Computed values

Formula & Symmetry & Case & Theory & Result \\
\hline
Cr3Si-type Nb3Si & - & bismuth at the silicon position, 1-in-16 replacement & r²SCAN & lattice constant a 5.116 Å; mean distance from the doped site to its 12 nearest neighbours 2.973 Å; change in volume per atom 1.081 % \\
W2Mo2Se5Te3 & Pm & - & r2SCAN+rVV10 & lattice constant a 5.866 Å; lattice constant b 3.395 Å; lattice constant c 13.68 Å \\
CaBe2N2 & I4/mcm & arsenic at the nitrogen position, 1-in-16 replacement & r²SCAN & lattice constant a 5.649 Å; lattice constant c 6.975 Å; mean distance from the doped site to its 3 nearest neighbours 2.002 Å; change in volume per atom 6.197 % \\
MgYZn4 & P6/mmm & aluminum at the magnesium position, 1-in-6 replacement & r²SCAN & lattice constant a 4.284 Å; lattice constant c 6.809 Å; mean distance from the doped site to its 14 nearest neighbours 2.933 Å; change in volume per atom -0.956 % \\